DFT results

formula; space group; system; method; remark; theoretical band gap [eV]; experiment
Cu2CrSe4; I-42m; sheet, 2 layers; HSE06; -; 0.94; -
HfNbN2; Pbcm; (110) surface, 8.0 Å film; r²SCAN; -; 0.00; -
Ag5Al; P-62m; (10-10) slab, 17.1 Å slab; HSEsol; -; 0.00; -
W3S2Te4; P-6m2; -; vdW-DF-cx; -; 0.00; -
GdPd2In; Fm-3m; (110) surface, 7.1 Å film; PBEsol; -; 0.00; -
Mg2Pd; I4/mcm; (100) surface, 9.5 Å film; HISS; -; 0.00; -
Al2PSb; R3m; (11-20) surface, 10.3 Å film; BEEF-vdW; -; 0.67; -
Pd8CuGe2; Immm; (001) slab, 11.5 Å slab; SOGGA; -; 0.00; -
Li2GeSO2; Cc; -; PBEsol0; -; 3.18; -
Ca3MgIn4; P4/mmm; (110) slab, 13.1 Å slab; HSEsol; -; 0.00; -
Hf2ZrNi4As4; I-42m; -; HSE06; -; 0.76; -
ScRuIn; -; slab cut parallel to the (10-10) plane, thickness ≈ 11 Å, indices referred to the ordered cell, Cd substituted for the outermost In; v2-sregTM; -; 0.00; -
FeF2; C2/m; (110) slab, 6.5 Å slab; HISS; not the ground state; 4.29; -
AgGaS2; Pmn21; (100) surface, 5.8 Å film; HSE06; -; 2.79; bulk AgGaS2 (I-42d): band gap 2.62 eV (298 K)
SrPb4SeS4; Imm2; -; HSE06; -; 1.46; -
La2CoPtGe4; Amm2; -; HSE06; -; 0.00; -
stannite CuZn2InS4; I-42m; (100) surface, 13.6 Å film; r²SCAN; -; 1.57; -
Pd8In; -; slab cut parallel to the (110) plane, t_film ≈ 12 Å, surface ∥ parent {100}_cubic; HSE06; -; 0.00; -
NiCu4; I4/mmm; (101) slab, 7.4 Å slab; r²SCAN; -; 0.00; bulk Cu0.8Ni0.2 (alloy): band gap 0 eV (metallic, no gap)
LaRuZn; P-62m; (10-10) slab, 6.0 Å slab; PBEsol; -; 0.00; -
La2PtPd2; Immm; (100) slab, 12.4 Å slab; HSE06; -; 0.00; -
Al2S3; Cm; -; PBE0-1/3; -; 4.36; Al2S3 (α, P61): band gap 4.1 eV (300 K)
La2NiGa6; Fm-3m; (311) slab, 10.6 Å slab; HSE06; -; 0.00; -
BaPdSn; P213; -; MS-PBEl; -; 0.00; -